Computed values

crystal; symmetry; system; theory; result
diamond cubic Si; Fd-3m; Ga on Si's site next to interstitial Cr, charge 0, spin 5/2, about C3v symmetry; DFT-HSE06; "net unpaired spin on all chromium atoms combined 3.98 electrons; net unpaired spin on all gallium atoms combined 0.06 electrons; net unpaired spin on all silicon atoms combined 0.96 electrons"
MgO (magnesium oxide); -; substitutional Cr impurity at the Mg site (Cr_Mg), charge 0, spin 2, about D4h symmetry; PBEsol on HSE06 geometries; "net unpaired spin on all chromium atoms combined 3.57 electrons; net unpaired spin on all magnesium atoms combined 0.07 electrons; net unpaired spin on all oxygen atoms combined 0.37 electrons"